cleavage of the WF–Cl bond in gas-phase WFCl / B2GP-PLYP-D3(BJ)//ωB97X-D3(BJ) (remark: not checked against measurements; includes a large, rough spin-orbit shift; a ground state's spin is unsure) / BDE at 0 K: 5.00 eV
the gas-phase dissociative electron attachment e⁻ + SiH2(OMe)2 → SiH2(OMe) + OCH3⁻ / B2GP-PLYP-D3(BJ)//ωB97X-D3(BJ) (remark: not checked against measurements) / thermochemical threshold Eth(0 K): 3.52 eV